First-principles data

Fe₄RuZr₅ [P4/mmm], (101) slab, 6.2-Å-thick slab by DFT-r2SCAN → magnetic moment 0.55 Bohr magnetons per atom
AgAu₅, (10-10) film, thickness ≈ 9 Å, indexed as {11-20} in the underlying hexagonal cell, Ni substituted for the outermost Au by DFT-HSE06 (remark: doubtful) → magnetic moment 0.32 Bohr magnetons per atom